Computed values

gaseous InCl3(thf) (name: trichloro(tetrahydrofuran)indium) was studied in B2GP-PLYP-D3(BJ)//ωB97X-D3(BJ) (remark: not checked against measurements), where its ionization energy without geometry relaxation equals 10.89 eV, its IE_ad equals 9.90 eV, its electron affinity at the fixed neutral geometry equals 0.13 eV, its electron affinity (adiabatic, anion in loosely held pieces) equals 1.47 eV and its VDE (anion optimizes to a loose complex of fragments) equals 3.66 eV.